compound & case & functional & remark & result \\
\hline
amorphous-phase In2O3 & O atom (bonded to 3 In; to 4 In without the defect; 1.86 Å from the defect) at interstitial H (charge +1; as a hydroxyl; nearest metals In at 2.4 Å, In at 2.6 Å, In at 2.7 Å, In at 2.9 Å and In at 3.0 Å) & r2SCAN & such values missed their lab check; a learned potential made the glass; the sign means little, as η is near 1 & quadrupole coupling C_Q of ¹⁷O 4.40 MHz; field-gradient asymmetry η 0.92 \\
surface-fluorinated monoclinic ZrO2(-111) (F coverage: 18.0 atoms/nm²) & reaction Zr(dmae)3* + F* → Zr vacancy + ZrF(dmae)3(g) (dmae = 2-dimethylaminoethoxide) at a top Zr atom (originally bonded to 6 F; already out on the surface, 6.4 Å from its lattice site), in a rebuilt form of the surface, 1.33 nm² cell & r²SCAN+rVV10 & not checked against measurements; crowded by its periodic images; includes a rearrangement of the surface; the surface has many rebuilt forms, and lower ones may exist; the surface is metastable, as it has a lower form & desorption energy of the etch product 4.23 eV \\
reaction Pt(CH3)2(cod)(g) → Pt(s) + 11/2 C(s) + 9/2 CH4(g) & cod: 1,5-cyclooctadiene & r²SCAN+rVV10//rev-vdW-DF2 & this method missed its lab check, putting depositions too far uphill & electronic reaction energy -4.66 eV; reaction free energy with each gas at 1 bar (200 °C) -7.12 eV; reaction free energy with each gas at 1 bar (300 °C) -7.57 eV; reaction free energy with each gas at 1 bar (400 °C) -8.02 eV \\
pristine Cu(111) & intact adsorbed InCl3, coverage 1.14 per nm² & r²SCAN on r²SCAN+rVV10 geometries & at best metastable, as a reacted form is lower & work function with the adsorbate 5.34 eV \\
Si-O bond hydrolysis of Si(OH)2F-OH with H3PO4 assistance in aqueous medium & 3 further explicit waters, etchant at 1 mol/L, associative path & PBE0-D3(BJ)/SMD//B3LYP-D4 & this method missed its lab check & Gibbs energy of the reactant complex relative to the separated reactants (25 °C) 7.5 kJ/mol; Gibbs energy of the first transition state relative to the separated reactants (Si-O forms, 25 °C) 35.5 kJ/mol; Gibbs energy of the first intermediate relative to the separated reactants (adduct, 25 °C) 31.5 kJ/mol; Gibbs energy of the second intermediate relative to the separated reactants (adduct, 25 °C) 44.2 kJ/mol; Gibbs energy of the third transition state relative to the separated reactants (H transfer, 25 °C) 48.3 kJ/mol; Gibbs energy of the third intermediate relative to the separated reactants (adduct, 25 °C) 31.4 kJ/mol \\
amorphous Ga-Zn-O with Ga:Zn = 1:1 & O atom (bonded to 2 Ga and 1 Zn at 1.87 to 1.92 Å), defect-free, quenched sample 7 & r2SCAN & such values missed their lab check; a learned potential made the glass & quadrupole coupling C_Q of ¹⁷O 4.58 MHz; field-gradient asymmetry η 0.33 \\
CHC* + O* -> C2* + OH* on Ir (100) & - & RPBE//rev-vdW-DF2 & not checked against measurements & reaction energy (each species adsorbed separately) 0.73 eV \\
rock salt MgO & Re_{Mg} center, charge +2, 3 unpaired electrons, no free-carrier scattering & HSE06 (partly with r²SCAN force constants) + T-matrix and Boltzmann transport & the same calculation in r2SCAN missed its lab check on dopants that give free carriers; the defect's scattering is probably a little low; leaves out scattering by the defect's spin or reorientation & threshold defect concentration (lowering the lattice thermal conductivity at 300 K by 10%) 1.6e+19 cm⁻³; threshold defect concentration (lowering the lattice thermal conductivity at 300 K by 50%) 2.3e+20 cm⁻³ \\
Ce_Mg-doped MgZnO2 (Pmc21) at 6.25% site fraction, 1.3×10²¹ Ce/cm³ & ordered alloy, periodic array of neutral dopants, at the undoped r2SCAN lattice, no spin-orbit coupling & LAK on r²SCAN geometries & the same calculation in HSE06 missed its lab check & rise of the absorption edge (undoped host with as many electrons in rigid bands) 1.094 eV; optical effective mass (undoped host with as many electrons in rigid bands) 0.505 m_e; unscreened plasma energy (undoped host with as many electrons in rigid bands) 1.90 eV \\
amorphous In-Ga-Zn oxide (In:Ga:Zn = 2:1:2) & In atom (bonded to 6 O; to 5 O without the defect; 2.57 Å from the defect) at an O vacancy holding two H (charge +2; as one H on metal and a hydroxyl; the missing O was bonded to 1 In, 1 Ga and 1 Zn; nearest metals Ga at 1.7 Å, In at 2.3 Å, Zn at 2.4 Å, In at 3.3 Å and Zn at 3.4 Å) & LAK on r²SCAN geometries & such values missed their lab check, which had only other elements; a learned potential made the glass & quadrupole coupling C_Q of ¹¹⁵In 156 MHz \\
GaN(0001):F (3 F per 4 top Ga) & reaction Ga* + F* + CH3OH(g) → Ga(OCH3)* + HF(g) at a top Ga atom (originally bonded to 3 N and 3 F), 1.40 nm² cell & rev-vdW-DF2//r²SCAN+rVV10 & not checked against measurements; the polar slab has an unscreened field & reaction energy of the ligand's uptake -0.34 eV \\
bulk SiGe (F-43m) in which 1.56% of the silicon sites are occupied by cadmium (impurity density 3.7×10²⁰ cm⁻³) & ordered alloy, periodic array of neutral dopants, at the undoped r2SCAN lattice, no spin-orbit coupling & LAK on r²SCAN geometries & not checked against measurements; its carriers are neither clearly free nor bound & magnetic moment per dopant 1.8 μB; magnetic moment on Cd 0.16 μB; magnetic moment on Cd's neighbors 0.44 μB \\
Al2O3 on GaN(0001) & N atom (bonded to 3 Ga at 1.84 Å; 2.1 Å from the defect's centre; 6.1 Å into the GaN from the interface at the N face (000-1) of GaN) at a Ga vacancy (charge -3; 6.1 Å into the GaN from the interface at the Ga face (0001) of GaN) in a stack & HSE06 ΔSCF & atoms' shifts narrowly missed their lab check; one small model of the interface; the glass has partly ordered & core-level N 1s binding-energy shift (relative to the mean line inside the GaN without the defect) -2.61 eV \\
a single Ni adatom at a B step (with a triangular microfacet) of Zr(0001) & - & transition-state theory on PBEsol & the same calculation in r2SCAN+rVV10 missed its lab check on barriers; the adatom is metastable, as it's lower once it enters or rearranges the surface; only a scale, as the barrier is under 3 kT & rate per path of hopping along the step's foot (100 °C) 1.7e+11 s⁻¹; rate per path of hopping along the step's foot (250 °C) 3.5e+11 s⁻¹; rate per path of hopping along the step's foot (400 °C) 5.1e+11 s⁻¹ \\
amorphous oxide with a metal composition of In:Ga:Zn = 2:3:1 & In atom (bonded to 5 O and 1 H; to 6 O without the defect; 2.03 Å from the defect) at an O vacancy holding two H (charge 0; as two H on metals; the missing O was bonded to 1 In, 2 Ga and 1 Zn; nearest metals Ga at 2.0 Å, Ga at 2.2 Å, In at 2.3 Å, Zn at 2.8 Å and Ga at 3.4 Å) & LAK on r²SCAN geometries & such values missed their lab check, which had only other elements; a learned potential made the glass & quadrupole coupling C_Q of ¹¹⁵In 254 MHz \\
diffusion of the pair of substitutional Si and a vacancy on Cu sites along the (101)[010] symmetric tilt grain boundary in θ-CuAl2 & - & r2SCAN & not checked against measurements; a path might leave an antisite behind; a lower structure of the clean boundary exists; a lower path may exist & migration barrier (along [010]) 1.38 eV; migration barrier (along [-101]) 1.38 eV; migration barrier in the easiest direction minus the bulk's 0.32 eV; migration barrier in the easiest direction minus the bulk's, plus the segregation energy 0.30 eV \\
C-type Y2O3 & Zr_{Y}–Ca_{Y} pair, charge -1, spin 1/2, on the Y site with 6 O at a mean 2.28 Å and the Y site with 6 O at a mean 2.28 Å, about C1 symmetry, nucleus: O with 1 Zr at 2.15 Å and 3 Y at 2.24 to 2.34 Å, 2.15 Å from the atom with the most spin & HSE06 & - & net p spin on the atom (in its PAW sphere) 0.019 electrons \\
diffusion of the interstitial C along the coincidence interface of tetragonal MoSi2(110) with N-terminated TiN(111) & matched at 4:9 surface cells, rotated by 0.1°, TiN strained by 0.9% and 0.6% & r2SCAN & this method missed its lab check; an idealized interface; some host atoms leave their sites in the lowest form & segregation energy from the same defect in bulk MoSi2 (negative if bound) -3.61 eV \\
substitutional chlorine impurity (Cl_O) in amorphous InGaZnO4 & at an O site originally bonded to Ga at 1.83 Å, Zn at 1.93 Å, Zn at 1.96 Å & r2SCAN & a learned potential made the glass; not checked against measurements; one site in one model; includes a lasting rearrangement of the glass & Fermi level, counted upwards from the conduction band minimum, at which the ion takes two electrons and parts into a neutral O vacancy and a distant ion (charge +1) 1.25 eV \\
otherwise clean Si0.5Ge0.5(001)-2×1, strained to the lattice of Si (−2.0%) & reaction SiH2* → SiH* + H* (decomposition of an adsorbed fragment; the group's H moves to a surface Si atom that is two bonds from its site) bridging the two atoms of one dimer (Si and Si), 2.36 nm² cell & transition-state theory on HSE06-D3(BJ)//r²SCAN+rVV10 & r2SCAN+rVV10 missed its lab check on barriers; one random arrangement of the alloy; the path was followed in a higher electronic state & log10 of the rate constant of crossing the barrier in s⁻¹ (400 °C) 4.7; log10 of the rate constant of crossing the barrier in s⁻¹ (600 °C) 6.6; log10 of the rate constant of crossing the barrier in s⁻¹ (800 °C) 7.8; log10 of the rate constant of crossing the barrier in s⁻¹ (1000 °C) 8.6 \\
amorphous In-Zn oxide (In:Zn = 1:1) & Zn atom (neighbours O at 1.82, 1.86 and 2.00 Å; nearest metal Zn at 2.81 Å; 2.62 Å from the defect) at an O vacancy (charge +2; the missing O was bonded to 1 In and 3 Zn; nearest metals In at 1.9 Å, Zn at 2.2 Å, Zn at 2.6 Å, Zn at 3.0 Å and Zn at 3.3 Å) & LAK ΔSCF on r²SCAN geometries & not checked against measurements; a learned potential made the glass; includes a lasting rearrangement of the glass; without the cell's charged background, about 0.2 eV higher per unit of positive charge & core-level Zn 2p binding-energy shift (relative to its element's mean in the defect-free film) 0.60 eV \\
layered hexagonal (held flat) Al0.75Sc0.25N with Mg on 4.17% of the cation sites and Si on 4.17% of the cation sites & stress-free, one quasi-random Al32Sc12Si2Mg2N48 cell & LDA & not checked against measurements & energy relative to the wurtzite phase 69.4 meV per formula unit \\
amorphous In-Zn-O with In:Zn = 1:5 & O atom (bonded to 2 In and 1 Zn at 1.90 to 2.13 Å), defect-free, quenched sample 5 & HSE06 on r²SCAN geometries & such values missed their lab check; a learned potential made the glass & quadrupole coupling C_Q of ¹⁷O 2.94 MHz \\
amorphous In-Ga oxide (In:Ga = 2:1) & O atom (bonded to 3 In; 3.07 Å from the defect) at an O vacancy holding one H (charge -1; as H on metal; the missing O was bonded to 2 In and 1 Ga; nearest metals In at 1.6 Å, Ga at 1.8 Å, In at 2.2 Å, In at 3.5 Å and In at 3.5 Å) & r2SCAN & not checked against measurements; a learned potential made the glass; it may ionize in a larger cell; metals trap two of the electrons, and in HSE06 such forms are almost never as stable as charge +1; without the cell's charged background, about 0.2 eV higher per unit of positive charge; with the core hole its sign may differ & initial-state O 1s binding-energy shift (relative to its element's mean in the defect-free film) -0.36 eV; initial-state O 1s binding-energy shift (relative to the same atom without the defect) 0.04 eV \\